First-principles data

Crystal & Space group & System & Functional & Remark & Specific surface energy [J m⁻²] \\
\hline
ordered Hg$_{0.5}$Zn$_{0.5}$S (10$\bar{1}$4) surface & R3m & - & r²SCAN+rVV10 & - & 0.52 \\
Ag$_8$Zn$_3$Sc$_4$TiF$_{28}$ (010) surface & Pm & - & DFT (r2SCAN) & - & 0.43 \\
CaNb$_2$Ir$_2$ (104) surface & I4/mmm & - & r²SCAN+rVV10 & - & 2.05 \\
Ta4CoBe & I422 & (100) surface, no spin & DFT (r2SCAN) & - & 2.98 \\
Tm$_2$PbTe (100) surface & I4$_1$/amd & - & r²SCAN+rVV10 & - & 0.76 \\
LiBa$_4$CaSi$_8$B$_4$O$_{28}$ (11$\bar{1}$) surface & Cm & - & DFT (r2SCAN) & - & 0.91 \\
Ho5CuS4 & C2/m & (31-2) surface & DFT (r2SCAN) & - & 0.83 \\
marcasite-type osmium ditelluride (010) surface & - & - & DFT (r2SCAN) & - & 1.15 \\
L12 Fe$_3$Ni (110) surface & Pm$\bar{3}$m & - & DFT (r2SCAN) & - & 2.38 \\
Li$_2$HgSiSe$_4$ (103) surface & I$\bar{4}$2m & - & r²SCAN+rVV10 & - & 0.48 \\
GdMnAl4 & Pmma & (001) surface & DFT (r2SCAN) & - & 1.13 \\
Sc$_5$VRu$_6$ (010) surface & Cmmm & - & DFT (r2SCAN) & - & 1.96 \\
hexagonal MnNiGa & P63/mmc & (10-13) surface & DFT (r2SCAN) & - & 1.61 \\
Mg$_2$AgAl (001) surface & Cmcm & - & DFT (r2SCAN) & - & 0.85 \\
Zr$_5$N$_2$ (71$\bar{1}$) surface & C2/c & - & DFT (PBEsol) & - & 2.14 \\
ordered Mg$_{0.75}$Hg$_{0.25}$Te (102) surface & I$\bar{4}$2m & - & r²SCAN+rVV10 & - & 0.41 \\
GeIr$_2$O$_6$ (001) surface & C2/m & - & r²SCAN+rVV10 & - & 1.01 \\
CdSnSb$_2$ (103) surface & I$\bar{4}$2d & - & r²SCAN+rVV10 & - & 0.62 \\
Th$_3$RuTe$_2$ (101) surface & Cmcm & - & r²SCAN+rVV10 & perhaps lowered by a distortion & 1.09 \\
Sr2ScIrO6 & C2/m & (111) surface & DFT (r2SCAN) & - & 1.46 \\
Nb$_{36}$MnSi$_{23}$ (201) surface & Pmm2 & NSP calculation & DFT (PBEsol) & - & 2.55 \\
Rb$_2$Pb$_2$Te$_3$ (110) surface & Pnma & - & r²SCAN+rVV10 & - & 0.30 \\
CuAlTeS (11$\bar{1}$) surface & Cc & - & r²SCAN+rVV10 & - & 0.61 \\
NdTa$_3$O$_9$ (10$\bar{2}$) surface & P2$_1$/m & - & DFT (r2SCAN) & - & 0.89 \\
SiB3 & Imma & (120) surface & DFT (r2SCAN) & - & 2.15 \\
Zr$_2$Ni$_2$Ag (211) surface & P4/mbm & NSP calculation & DFT (r2SCAN) & - & 1.79 \\
BaNb$_7$O$_9$ (001) surface & P4/mmm & - & DFT (PBEsol) & - & 1.05 \\
Bi2Ga4S9 & P21/m & (100) surface & r²SCAN+rVV10 & - & 0.48 \\
NaAg$_7$Ga$_8$Se$_8$S$_8$ (101) surface & P1 & - & DFT (r2SCAN) & - & 0.39 \\
Ba$_{15}$Cu$_{32}$SnO$_{32}$ (103) surface & I$\bar{4}$m2 & - & DFT (r2SCAN) & - & 0.69 \\
Co$_2$NbGa (211) surface & Fm$\bar{3}$m & - & DFT (r2SCAN) & - & 2.72 \\
Rb$_3$K$_3$Zn$_4$Sn$_3$Se$_{13}$ (0001) surface & R3m & - & r²SCAN+rVV10 & - & 0.27 \\